Crystal & Symmetry & System & Theory & Voronoi spin population of the atom [electrons] \\
\hline
monoclinic hafnia & P21/c, No. 14 & Ir interstitial, charge +2, spin 1/2, about Ci symmetry, nucleus: Ir with 4 O at 2.01 to 2.03 Å and 2 Hf at 2.58 Å, part of the defect and with the most spin & r²SCAN on HSE06 geometries & 0.748 \\